Calculated properties

- non-polar orthorhombic (Pbcn) HfO2 with La on 6.25% of the cation sites and H on 3.12% of the anion sites, stress-free, one quasi-random Hf30La2O62H2 cell: r²SCAN+rVV10 average Bader charge of La 2.15 e, average Bader charge of Hf 2.73 e, average Bader charge of O -1.37 e, average Bader charge of H -0.64 e